Computed values

orthorhombic SrP₂N₄ (Imm2, orthorhombic) by r2SCAN -> magnetic moment 0.0 μB per atom
K2P3 (Fmmm) by r2SCAN -> magnetic moment 0.0 μB per atom